First-principles data

tetragonal In₂GaBi₃ in I-4m2, no. 119
functional: DFT-r2SCAN
atomic volume: 36.4 Å3/atom